Simulation summary

SCAN gives AlC2Cr4Ga (P-6m2) (remark: doubtful: it includes the strain energy of another functional's geometry) an energy of formation of -0.15 eV/atom.